Simulation summary

formula  symmetry  functional  magnetic moment per atom [Bohr magnetons per atom]
Co2Pd2Pt  I4mm, No. 107  DFT-HSE06  1.0
MnPt2Sb  I4/mmm, No. 139  OFR2  1.0